DFT results

Formula & Space group & Theory & Remark & Energy of mixing from Hf2SnPtSe8 and Ti2SnPtSe8 in the P2/m structure [meV/atom] \\
\hline
HfTiSnPtSe$_8$ & #10 & DFT (r2SCAN) & doubtful: it includes the strain energy of another functional's geometry & 0.980 \\